DFT results

Be2Zn3CdSe2Te4 (C2), -2% uniaxial strain along [100] by HSE06 hybrid DFT => lattice constant a 5.750 Å, lattice constant b 17.99 Å, lattice constant c 5.907 Å, density 5.407 g/cm³, mean distance to the nearest neighbour 2.495 Å, shortest distance from Be to its first shell of neighbours 2.345 Å
ZrTi2Pt3Si3 (P3m1) by HSE06 hybrid DFT => lattice constant a 4.189 Å, lattice constant c 10.30 Å, density 9.085 g/cm³, mean distance to the nearest neighbour 2.528 Å
GeSiC (Cm) by r2SCAN meta-GGA => lattice constant a 11.36 Å, lattice constant b 3.364 Å, lattice constant c 4.929 Å, density 4.395 g/cm³, mean distance to the nearest neighbour 1.853 Å, β of the conventional cell 115.2 °
Cs2Al2P2S (C2/m), (001) in-plane biaxial strain of +2% by HSE06 hybrid DFT => lattice constant a 13.39 Å, lattice constant b 4.058 Å, lattice constant c 8.731 Å, density 3.406 g/cm³, mean distance to the nearest neighbour 2.648 Å, shortest distance from Cs to its first shell of neighbours 3.381 Å
Rb2NaInI4 (P2/m), (100) in-plane biaxial strain of +1.5% by r2SCAN meta-GGA => lattice constant a 8.538 Å, lattice constant b 5.060 Å, lattice constant c 8.843 Å, density 3.770 g/cm³, mean distance to the nearest neighbour 3.464 Å, shortest distance from Rb to its first shell of neighbours 3.613 Å
Pb4SnSe3Te2 (R3m) by r2SCAN meta-GGA => lattice constant a 4.447 Å, lattice constant c 54.45 Å, density 7.689 g/cm³, mean distance to the nearest neighbour 3.123 Å
rutile-type MgH2, at a pressure of 4.5 GPa by r2SCAN meta-GGA => lattice constant a 4.341 Å, lattice constant c 2.944 Å, density 1.575 g/cm³, mean distance to the nearest neighbour 1.870 Å, shortest distance from Mg to its first shell of neighbours 1.870 Å, longest distance from Mg to its first shell of neighbours 1.899 Å [experiment: MgH2 (tetragonal, P42/mnm) at ambient pressure: density 1.45 g/cm³ (298 K); MgH2 (β, rutile type, P42/mnm) at ambient pressure: a = 4.52, c = 3.025 Å]
SrCaPtAg (C2) by r2SCAN meta-GGA => lattice constant a 4.157 Å, lattice constant b 11.22 Å, lattice constant c 4.540 Å, density 6.753 g/cm³, mean distance to the nearest neighbour 2.956 Å, mean distance from Ag to its 9 nearest neighbours 3.098 Å
TiMo5 (P2/m) by r2SCAN meta-GGA => lattice constant a 4.453 Å, lattice constant b 4.443 Å, lattice constant c 5.225 Å, density 9.366 g/cm³, mean distance to the nearest neighbour 2.709 Å, mean distance from Ti to its 8 nearest neighbours 2.738 Å
ordered Mg0.5Cd0.5S0.5Te0.5 (Pmm2), (001) in-plane biaxial strain of -4.5% by r2SCAN meta-GGA => lattice constant a 4.153 Å, lattice constant b 4.178 Å, lattice constant c 6.439 Å, density 4.405 g/cm³, mean distance to the nearest neighbour 2.559 Å, shortest distance from Te to its first shell of neighbours 2.739 Å
V2CuAl (P4/mmm) by r2SCAN meta-GGA => lattice constant a 3.547 Å, lattice constant c 4.157 Å, density 6.109 g/cm³, mean distance to the nearest neighbour 2.508 Å
ordered Na0.5Li0.5TaS2 (P-3m1) by r2SCAN meta-GGA => lattice constant a 3.369 Å, lattice constant c 13.53 Å, density 6.492 g/cm³, mean distance to the nearest neighbour 2.538 Å
ordered Al0.6Ga0.4Sb0.4As0.6 (Cm), (001) in-plane biaxial strain of -1% by HSE06 hybrid DFT => lattice constant a 13.63 Å, lattice constant b 4.112 Å, lattice constant c 10.16 Å, density 4.587 g/cm³, mean distance to the nearest neighbour 2.489 Å, shortest distance from Ga to its first shell of neighbours 2.446 Å
InAu2Sb (R-3m) by r2SCAN meta-GGA => lattice constant a 4.182 Å, lattice constant c 18.13 Å, density 11.44 g/cm³, mean distance to the nearest neighbour 2.848 Å
MgPd5 (Cmmm), at 1.5 GPa by r2SCAN meta-GGA => lattice constant a 3.849 Å, lattice constant b 11.83 Å, lattice constant c 3.931 Å, density 10.33 g/cm³, mean distance to the nearest neighbour 2.749 Å, shortest distance from Pd to its first shell of neighbours 2.747 Å
SeF6 (Im-3m), at a pressure of 8 GPa by HSE06+D3 => lattice constant a 5.559 Å, density 3.731 g/cm³, mean distance to the nearest neighbour 1.680 Å, mean distance from the Se site to its 6 nearest neighbours 1.680 Å